DFT results

monoclinic hafnium oxide, Ni-on-Hf substitution (Ni_Hf), charge -2, spin 1, about C1 symmetry, nucleus: Ni with 4 O at 1.97 to 2.20 Å, part of the defect and with the most spin by HSE06 (remark: transition-metal guests' couplings missed their lab check; much of the isotropic part may be the PAW potential's error; the orbital term is left out, and may be large) => isotropic ⁶¹Ni hyperfine coupling a 72.6 MHz
diamond cubic Si [Fd-3m], Al on Si's site next to interstitial Ni, charge 0, spin 1/2, about Cs symmetry, nucleus: Ni with 5 Si at 2.31 to 2.38 Å and 1 Al at 2.36 Å, part of the defect and with the most spin by r2SCAN on HSE06 geometries (remark: transition-metal guests' couplings missed their lab check; much of the isotropic part may be the PAW potential's error; the orbital term is left out, and may be large) => isotropic ⁶¹Ni hyperfine coupling a 42.6 MHz
wurtzite ZnO [P63mc], Ni on Zn's site, charge +1, spin 3/2, about C3v symmetry, nucleus: Ni with 4 O at 1.86 to 1.87 Å, part of the defect and with the most spin by PBEsol on HSE06 geometries (remark: transition-metal guests' couplings missed their lab check; much of the isotropic part may be the PAW potential's error; the orbital term is left out, and may be large) => isotropic ⁶¹Ni hyperfine coupling a 46.5 MHz
β-gallium oxide [C2/m], Ni-on-Ga substitution (Ni_Ga), charge -1, spin 1, on the Ga site with 6 O at a mean 2.00 Å, about Cs symmetry, nucleus: Ni with 6 O at 2.01 to 2.14 Å, part of the defect and with the most spin by PBEsol on HSE06 geometries (remark: transition-metal guests' couplings missed their lab check; much of the isotropic part may be the PAW potential's error; the orbital term is left out, and may be large) => isotropic ⁶¹Ni hyperfine coupling a 58.6 MHz
4H-silicon carbide, Ni-on-Si substitution (Ni_Si), 4H polytype, charge -2, spin 1, on the hexagonal site of Si, about C3v symmetry, nucleus: Ni with 4 C at 2.01 to 2.03 Å, part of the defect and with the most spin by HSE06 (remark: transition-metal guests' couplings missed their lab check; much of the isotropic part may be the PAW potential's error; the orbital term is left out, and may be large) => isotropic ⁶¹Ni hyperfine coupling a 35.5 MHz
wurtzite GaN [P63mc], Ni on Ga's site, charge 0, spin 3/2, about C3v symmetry, nucleus: Ni with 4 N at 1.94 to 1.95 Å, part of the defect and with the most spin by HSE06 (remark: transition-metal guests' couplings missed their lab check; much of the isotropic part may be the PAW potential's error; the orbital term is left out, and may be large) => isotropic ⁶¹Ni hyperfine coupling a 61.8 MHz
bixbyite In2O3 [Ia-3], Ni on In's site, charge -1, spin 1, on the In site with 6 O at a mean 2.18 Å, about S6 symmetry, nucleus: Ni with 6 O at 2.15 Å, part of the defect and with the most spin by r2SCAN on HSE06 geometries (remark: transition-metal guests' couplings missed their lab check; much of the isotropic part may be the PAW potential's error; the orbital term is left out, and may be large) => isotropic ⁶¹Ni hyperfine coupling a 64.1 MHz